First-principles data

Crystal & Case & Theory & Remark & Result \\
\hline
ZrO$_2$ (amorphous) & one triplet O2 molecule & transition-state theory on PBE0-D3(BJ) on r²SCAN+rVV10 geometries & not checked against measurements; a learned potential made the glass; the search can miss sites where the gas takes an electron or reacts; for the intact gas, which may also react with the glass; uncertain by an order of magnitude or more; a real film may be far more permeable; in some cells the gas reacts beyond the saddle, or a lower path may be missing, or the gas is partly an ion, which semilocal DFT favours, or some of the gas's spin passes to the glass, or a structure isn't fully relaxed, or the top is approximate, as no saddle converged, or one of the path's saddles is unconfirmed, so the barrier may be too low & log₁₀[P/(mol m⁻¹ s⁻¹ Pa⁻¹)] for the dilute gas at 25 °C, 5-cell median -91.4; log₁₀[P/(mol m⁻¹ s⁻¹ Pa⁻¹)] for the dilute gas at 200 °C, 5-cell median -63.6; log₁₀[P/(mol m⁻¹ s⁻¹ Pa⁻¹)] for the dilute gas at 400 °C, 5-cell median -49.5 \\
amorphous Y2Si2O7 & one N2 molecule & transition-state theory on rev-vdW-DF2 on r²SCAN+rVV10 geometries & not checked against measurements; a learned potential made the glass; uncertain by an order of magnitude or more; a real film may be far more permeable; in some cells a lower path may be missing & log₁₀[P/(mol m⁻¹ s⁻¹ Pa⁻¹)] for the dilute gas at 25 °C, 5-cell median -71.6; log₁₀[P/(mol m⁻¹ s⁻¹ Pa⁻¹)] for the dilute gas at 200 °C, 5-cell median -50.9; log₁₀[P/(mol m⁻¹ s⁻¹ Pa⁻¹)] for the dilute gas at 400 °C, 5-cell median -40.4; log₁₀[P/(mol m⁻¹ s⁻¹ Pa⁻¹)] for the dilute gas at 900 °C, 5-cell median -29.7 \\
amorphous SiOₓ with x = 1.5 (modelled as Si44O66) & one triplet O2 molecule & transition-state theory on r²SCAN on r²SCAN+rVV10 geometries & not checked against measurements; the glass is a bond-switching model; the search can miss sites where the gas takes an electron or reacts; uncertain by an order of magnitude or more; a real film may be far more permeable & log₁₀[P/(mol m⁻¹ s⁻¹ Pa⁻¹)] for the dilute gas at 25 °C, 5-cell median -30.1; log₁₀[P/(mol m⁻¹ s⁻¹ Pa⁻¹)] for the dilute gas at 200 °C, 5-cell median -24.6; log₁₀[P/(mol m⁻¹ s⁻¹ Pa⁻¹)] for the dilute gas at 400 °C, 5-cell median -21.8; log₁₀[P/(mol m⁻¹ s⁻¹ Pa⁻¹)] for the dilute gas at 900 °C, 5-cell median -18.7 \\
Nb$_2$O$_5$ (amorphous) & one H2O molecule, at the bottleneck of one simulation cell, centered 1.68 Å from the nearest atom of the unperturbed glass, shortest guest–host contact H···O 1.69 Å & transition-state theory on r²SCAN+rVV10 & not checked against measurements; a learned potential made the glass; bonds of the glass change; for the intact gas, which may also react with the glass; what the saddle joins is unconfirmed; the barrier is only a lower bound for its path; one of the path's saddles is unconfirmed, so the barrier may be too low; a lower path may be missing; uncertain by an order of magnitude or more; a real film may be far more permeable & log10 of that cell's dilute-gas permeability in mol/(m s Pa) at 200 °C -23.7; log10 of that cell's dilute-gas permeability in mol/(m s Pa) at 400 °C -21.4 \\
Al$_3$O$_3$N (amorphous) & one triplet O2 molecule & transition-state theory on r²SCAN+rVV10 & not checked against measurements; a learned potential made the glass; the search can miss sites where the gas takes an electron or reacts; for the intact gas, which may also react with the glass; may be too low, as a cell with no path isn't counted; uncertain by an order of magnitude or more; a real film may be far more permeable; in some cells the gas reacts beyond the saddle, or the gas is partly an ion, which semilocal DFT favours, or some of the gas's spin passes to the glass, or the barrier is only a lower bound for its path, or a lower path may be missing & log₁₀[P/(mol m⁻¹ s⁻¹ Pa⁻¹)] for the dilute gas at 25 °C, 4-cell median -92.6; log₁₀[P/(mol m⁻¹ s⁻¹ Pa⁻¹)] for the dilute gas at 200 °C, 4-cell median -64.3; log₁₀[P/(mol m⁻¹ s⁻¹ Pa⁻¹)] for the dilute gas at 400 °C, 4-cell median -49.9 \\
As$_2$Se$_3$ (amorphous) & one CH4 molecule, at the bottleneck of one simulation cell, centered 2.14 Å from the nearest atom of the unperturbed glass, shortest guest–host contact H···As 2.55 Å & transition-state theory on r²SCAN+rVV10 & not checked against measurements; a learned potential made the glass; one of the path's saddles is unconfirmed, so the barrier may be too low; a lower path may be missing; uncertain by an order of magnitude or more; a real film may be far more permeable & log10 of that cell's dilute-gas permeability in mol/(m s Pa) at 25 °C -30.4; log10 of that cell's dilute-gas permeability in mol/(m s Pa) at 200 °C -24.5; log10 of that cell's dilute-gas permeability in mol/(m s Pa) at 400 °C -21.4 \\
amorphous ZrSiO4 & one N2 molecule, at one cell's bottleneck, in a ring of 1 Zr, 6 Si and 7 O atoms, centred 1.69 Å from the nearest atom of the undisturbed glass, closest contact N to O 2.46 Å & transition-state theory on r²SCAN+rVV10 & not checked against measurements; a learned potential made the glass; uncertain by an order of magnitude or more; a real film may be far more permeable & log10 of that cell's dilute-gas permeability in mol/(m s Pa) at 25 °C -49.4; log10 of that cell's dilute-gas permeability in mol/(m s Pa) at 200 °C -36.9; log10 of that cell's dilute-gas permeability in mol/(m s Pa) at 400 °C -30.5; log10 of that cell's dilute-gas permeability in mol/(m s Pa) at 900 °C -24.0 \\
GeSe$_2$ (amorphous) & one HF molecule, at the bottleneck of one simulation cell, centered 2.61 Å from the nearest atom of the unperturbed glass, shortest guest–host contact H···Se 2.14 Å & transition-state theory on r²SCAN+rVV10 & not checked against measurements; a learned potential made the glass; uncertain by an order of magnitude or more; a real film may be far more permeable & log10 of that cell's dilute-gas permeability in mol/(m s Pa) at 200 °C -15.0; log10 of that cell's dilute-gas permeability in mol/(m s Pa) at 400 °C -14.9 \\
GeSe (amorphous) & one Ar atom, at the bottleneck of one simulation cell, centered 2.47 Å from the nearest atom of the unperturbed glass, shortest guest–host contact Ar···Se 3.08 Å & transition-state theory on r²SCAN+rVV10 & not checked against measurements; a learned potential made the glass; bonds of the glass change; what the saddle joins is unconfirmed; the barrier is only a lower bound for its path; a lower path may be missing; uncertain by an order of magnitude or more; a real film may be far more permeable & log10 of that cell's dilute-gas permeability in mol/(m s Pa) at 25 °C -45.2; log10 of that cell's dilute-gas permeability in mol/(m s Pa) at 200 °C -33.7; log10 of that cell's dilute-gas permeability in mol/(m s Pa) at 400 °C -27.8 \\
La$_2$Si$_2$O$_7$ (amorphous) & one N2 molecule & transition-state theory on rev-vdW-DF2 on r²SCAN+rVV10 geometries & not checked against measurements; a learned potential made the glass; uncertain by an order of magnitude or more; a real film may be far more permeable; in some cells a lower path may be missing, or what the saddle joins is unconfirmed, or the top is approximate, as no saddle converged, or the barrier is only a lower bound for its path, or one of the path's saddles is unconfirmed, so the barrier may be too low & log₁₀[P/(mol m⁻¹ s⁻¹ Pa⁻¹)] for the dilute gas at 25 °C, 5-cell median -55.9; log₁₀[P/(mol m⁻¹ s⁻¹ Pa⁻¹)] for the dilute gas at 200 °C, 5-cell median -41.0; log₁₀[P/(mol m⁻¹ s⁻¹ Pa⁻¹)] for the dilute gas at 400 °C, 5-cell median -33.5; log₁₀[P/(mol m⁻¹ s⁻¹ Pa⁻¹)] for the dilute gas at 900 °C, 5-cell median -25.7 \\
LaAlO$_3$ (amorphous) & one Ar atom & transition-state theory on r²SCAN+rVV10 & not checked against measurements; a learned potential made the glass; uncertain by an order of magnitude or more; a real film may be far more permeable; in some cells one of the path's saddles is unconfirmed, so the barrier may be too low & log₁₀[P/(mol m⁻¹ s⁻¹ Pa⁻¹)] for the dilute gas at 25 °C, 5-cell median -70.4; log₁₀[P/(mol m⁻¹ s⁻¹ Pa⁻¹)] for the dilute gas at 200 °C, 5-cell median -49.7; log₁₀[P/(mol m⁻¹ s⁻¹ Pa⁻¹)] for the dilute gas at 400 °C, 5-cell median -39.2 \\
amorphous Na2Si2O5 & one Ar atom, at one cell's bottleneck, in a ring of 2 Na, 4 Si and 6 O atoms, centred 2.13 Å from the nearest atom of the undisturbed glass, closest contact Ar to Na 2.53 Å & transition-state theory on r²SCAN+rVV10 & not checked against measurements; a learned potential made the glass; bonds of the glass change; uncertain by an order of magnitude or more; a real film may be far more permeable & log10 of that cell's dilute-gas permeability in mol/(m s Pa) at 25 °C -42.2; log10 of that cell's dilute-gas permeability in mol/(m s Pa) at 200 °C -31.8; log10 of that cell's dilute-gas permeability in mol/(m s Pa) at 400 °C -26.5 \\
Ga$_2$O$_3$ (amorphous) & one Ne atom & transition-state theory on rev-vdW-DF2 on r²SCAN+rVV10 geometries & not checked against measurements; a learned potential made the glass; uncertain by an order of magnitude or more; a real film may be far more permeable; in some cells the barrier is only a lower bound for its path, or one of the path's saddles is unconfirmed, so the barrier may be too low, or a lower path may be missing & log₁₀[P/(mol m⁻¹ s⁻¹ Pa⁻¹)] for the dilute gas at 25 °C, 5-cell median -56.8; log₁₀[P/(mol m⁻¹ s⁻¹ Pa⁻¹)] for the dilute gas at 200 °C, 5-cell median -41.0; log₁₀[P/(mol m⁻¹ s⁻¹ Pa⁻¹)] for the dilute gas at 400 °C, 5-cell median -33.0 \\
amorphous MgAl2O4 & one Ne atom, at one cell's bottleneck, in a ring of 2 Al, 2 Mg and 4 O atoms, centred 1.2 Å from the nearest atom of the undisturbed glass, closest contact Ne to Mg 1.93 Å & transition-state theory on r²SCAN+rVV10 & not checked against measurements; a learned potential made the glass; bonds of the glass change; uncertain by an order of magnitude or more; a real film may be far more permeable & log10 of that cell's dilute-gas permeability in mol/(m s Pa) at 25 °C -55.0; log10 of that cell's dilute-gas permeability in mol/(m s Pa) at 200 °C -39.9; log10 of that cell's dilute-gas permeability in mol/(m s Pa) at 400 °C -32.3 \\
GeS$_2$ (amorphous) & one H2O molecule & transition-state theory on r²SCAN+rVV10 & not checked against measurements; a learned potential made the glass; may hold only below about 10^3 Pa; uncertain by an order of magnitude or more; a real film may be far more permeable; in some cells a lower path may be missing, or what the saddle joins is unconfirmed, or the barrier is only a lower bound for its path, or one of the path's saddles is unconfirmed, so the barrier may be too low, or the top is approximate, as no saddle converged & log₁₀[P/(mol m⁻¹ s⁻¹ Pa⁻¹)] for the dilute gas at 25 °C, 5-cell median -14.8 \\
TiSi$_2$O$_6$ (amorphous) & one Ne atom & transition-state theory on r²SCAN on r²SCAN+rVV10 geometries & not checked against measurements; a learned potential made the glass; uncertain by an order of magnitude or more; a real film may be far more permeable & log₁₀[P/(mol m⁻¹ s⁻¹ Pa⁻¹)] for the dilute gas at 25 °C, 5-cell median -22.0; log₁₀[P/(mol m⁻¹ s⁻¹ Pa⁻¹)] for the dilute gas at 200 °C, 5-cell median -18.9; log₁₀[P/(mol m⁻¹ s⁻¹ Pa⁻¹)] for the dilute gas at 400 °C, 5-cell median -17.4; log₁₀[P/(mol m⁻¹ s⁻¹ Pa⁻¹)] for the dilute gas at 900 °C, 5-cell median -15.7 \\